Computed values

We ran r2SCAN on Cl on the F site (next to 1 V) in Cs$_{2}$VF$_{4}$ [I4/mmm] (1 of 20 replaced) (remark: not the ground state) and found that its energy of substitution is 2.13 eV. We ran r2SCAN on I on the Te site in Mg$_{3}$HgTe$_{4}$ [P-43m] (1 of 16 replaced) and found that its calculated max. energy gap near E$_{F}$ is 1.524 eV and its calculated HOMO-LUMO gap is 0.000 eV. We ran r2SCAN on Sc$_{4}$GeTe$_{4}$ [C2/m] and found that its cell length a is 13.69 Å, its unit cell dimension b is 4.078 Å and its unit-cell edge length c is 10.09 Å. When Pd3Se [Cmcm] is calculated with r2SCAN, the E$_{f}$ is -0.20 eV/atom. When Ba$_{2}$Au$_{2}$Sn [Immm] is calculated with SevenNet-0 (machine-learned potential), the E$_{f}$ is -0.78 eV/atom. When Y3Cu3Al2In [Amm2] is calculated with optB88-vdW (remark: doubtful: it includes the strain energy of another functional's geometry), the E$_{f}$ is -0.49 eV/atom. When the (110) surface of LaYRuCu [F-43m] (slab thickness = 12.2 Å) is calculated with vdW-DF3-opt1, the N(E) within ~0.2 eV of E$_{F}$ is 0.651 states/eV per atom. When a neutral Sc vacancy in MgSc$_{2}$In [Pmmm] (32-atom supercell) is calculated with r²SCAN+SOC, the N(E) within ~0.4 eV of E$_{F}$ is 0.854 states/eV per atom. When an atomically thin sheet of TiP$_{2}$S$_{6}$ [R3] (2 ML) is calculated with rVV10, the EA is 5.20 eV. We ran PBEsol on K$_{3}$CdH$_{5}$ [I4/mcm] and found that its volume is 18.2 Å³ per atom. When La$_{4}$PtNi$_{3}$ [Pmm2] is calculated with SOGGA, the E$_{f}$ is -0.45 eV/atom. When the (110) surface of MgRuRhSi [F-43m] (slab thickness = 8.4 Å) is calculated with r2SCAN, the calculated band gap E$_{g}$ is 0.00 eV.